Calculated properties

## HfO<sub>2</sub>, primary knock-on oxygen atom, m-phase baddeleyite, axes a < b < c, monoclinic angle 99°, bound to 3 Hf, 192-atom cell, 0 K, struck atom sent about 3° off [-100], 59° away from pointing at a bonded neighbour, with an impact parameter of 1.0 Å relative to the Hf atom 3.4 Å in front
r2SCAN molecular dynamics results
peak displacement of the struck atom (35.7 eV recoil): 2.38 angstrom